DFT results

crystal	space group	system	method	remark	result
Au₃In(100) slab	Pmmn, no. 59	4.7 Å thick	GGA-PBEsol	-	⟨dNN⟩ 2.903 Å; separation of the film's two opposite outermost atomic planes 2.547 Å; shortest interatomic distance 2.864 Å
PtPdSe₂S₂(001) slab	P2₁/c, no. 14	5.6 Å thick	DFT-LDA	-	⟨dNN⟩ 2.254 Å; separation of the film's two opposite outermost atomic planes 4.645 Å; shortest interatomic distance 2.147 Å
SnSi₂Ge₃	P3m1, no. 156	-	GGA-PBE	doubtful: it includes the strain energy of another functional's geometry	enthalpy of formation 0.09 eV atom⁻¹
Mo₄Se₃S₅	Cm, no. 8	Sc-on-Mo substitution (site 2 of 4), 25% Sc doping	PBE+D3(BJ)	doubtful	total spin magnetic moment of the cell 0.291 μB; maximum spin magnetic moment on a single atom 0.166 μB
boron nitride	P6̄m2, no. 187	2D sheet, 1 layer thick	vdW-DF-cx	-	enthalpy of formation -1.28 eV atom⁻¹
Zn6WTeN8	Pm	-	GGA-PBEsol	-	volume per atom 12.3 Å³/atom
TiSnS₄	C2/m, no. 12	2D sheet, N = 2 layers	r2SCAN+rVV10	-	ionization energy 6.66 eV
SbVSe₄	P6̄m2, no. 187	Ti-on-vanadium substitution, 1 out of 4	PBE+D3(BJ)	-	average DOS within approximately ±0.4 eV of the Fermi level 0.519 states/eV per atom; near-EF spin polarization 9.00 %; total spin magnetic moment of the cell 3.386 μB; maximum spin magnetic moment on a single atom 1.026 μB
CdZn3S2Se2	P3m1	(11-20) surface, 4.0 Å film	GGA-PBE	-	calculated bandgap 2.50 eV
KHgAs	P6₃/mmc, no. 194	neutral H interstitial, 24 atoms per supercell, pure elements as reference	PET-OMat-S+D3(BJ) (machine-learned potential)	-	formation energy E_f 0.33 eV
Ge₄SSe₃	Pmc2₁, no. 26	2D sheet, 1 layer thick	DFT-LDA	-	cleaving energy 0.47 J m-2
LuAu₂In	Fm3̄m, no. 225	neutral In monovacancy, calculated in a cell of 32 atoms	WC	-	average DOS within approximately ±0.4 eV of the Fermi level 0.415 states/eV per atom
Bi₂Te₂S	R3̄m, no. 166	2D sheet, N = 2 layers	PBE+D3(BJ)	-	cleaving energy 0.43 J m-2
Ni₂GeSi	P2₁/m, no. 11	-	GGA-PBE	-	enthalpy of formation -0.40 eV atom⁻¹
PtCuAl3	P3m1	neutral Pt vacancy, under +2% of biaxial strain in the (0001) plane, 45-atom cell, from the pure elements	PET-OMat-S (machine-learned potential)	-	formation energy E_f 3.39 eV
BaMg2	P63/mmc	(10-10) surface, 16.8 Å film	AM05	-	workfunction 1.18 eV